First-principles data

Formula & Symmetry & System & Method & Remark & Result \\
\hline
HfNbLiCuSn4 & Pmm2 & - & optB86b-vdW & - & reflectance R at λ = 589 nm 56.62 %; refractive index n (λ = 589 nm) 3.593; k at 589 nm 3.470; refractive index n (λ = 193 nm) 0.958; k at 193 nm 2.605 \\
Ti₄RuAu & #123 & uniaxially strained by +2.4% along [001] & r²SCAN & - & reflectance R at λ = 589 nm 59.91 %; refractive index n (λ = 589 nm) 3.829; k at 589 nm 3.858; refractive index n (λ = 193 nm) 1.195; k at 193 nm 2.438 \\
Ti₃Nb₃Pd₂ & #155 & - & GGA-PBEsol & - & reflectance R at λ = 589 nm 70.03 %; refractive index n (λ = 589 nm) 2.895; k at 589 nm 4.844; refractive index n (λ = 193 nm) 1.021; k at 193 nm 2.488 \\
Ba₂FePbS₆ & #123 & - & SCAN & - & reflectance R at λ = 589 nm 40.86 %; refractive index n (λ = 589 nm) 1.659; k at 589 nm 2.038; refractive index n (λ = 193 nm) 1.796; k at 193 nm 1.492 \\
Ta₂WS₂Se₄ & #156 & - & r2SCAN+D3(BJ) & - & reflectance R at λ = 589 nm 28.41 %; refractive index n (λ = 589 nm) 3.214; k at 589 nm 0.449; refractive index n (λ = 193 nm) 2.223; k at 193 nm 2.180 \\
Pb₂YSbO₆ & #225 & lattice fixed to that of Ba₂YSbO₆ & G0W0+BSE & - & reflectance R at λ = 589 nm 22.86 %; refractive index n (λ = 589 nm) 2.832 \\
K2PdO2 & Cmc21 & - & r²SCAN & doubtful & reflectance R at λ = 589 nm 15.13 %; k at 589 nm 0.018 \\
NiAuAg₄ & #123 & - & r²SCAN & - & reflectance R at λ = 589 nm 73.31 %; refractive index n (λ = 589 nm) 1.540; k at 589 nm 4.078; refractive index n (λ = 193 nm) 1.026; k at 193 nm 1.401 \\
LiTiPtGa & #131 & - & r²SCAN & - & reflectance R at λ = 589 nm 58.88 %; refractive index n (λ = 589 nm) 3.424; k at 589 nm 3.706; refractive index n (λ = 193 nm) 1.220; k at 193 nm 2.044 \\
Ti₂Zr₂O & #123 & +1.6% (110) biaxial strain, out-of-plane dimension fixed & r²SCAN & - & reflectance R at λ = 589 nm 59.14 %; refractive index n (λ = 589 nm) 3.138; k at 589 nm 3.687; refractive index n (λ = 193 nm) 1.043; k at 193 nm 1.804 \\
Zr3Ir2PdGaAl2 & Amm2 & on the lattice of Ti3Ir2PdGaAl2 & MS-PBEl & - & reflectance R at λ = 589 nm 53.82 %; refractive index n (λ = 589 nm) 3.839; k at 589 nm 3.136; refractive index n (λ = 193 nm) 2.065; k at 193 nm 2.612 \\
InSc₂CSn & #123 & - & r²SCAN & - & reflectance R at λ = 589 nm 52.18 %; refractive index n (λ = 589 nm) 3.284; k at 589 nm 3.019; refractive index n (λ = 193 nm) 1.140; k at 193 nm 1.899 \\